According to PBEsol+D3(BJ)-ATM, Au₈Sn (space group I4/mmm, tetragonal) has a volume of 17.1 Å3/atom. At the r2SCAN+rVV10 level, Au2Ag6Sb (space group Immm) shows a volume of 18.0 Å3/atom.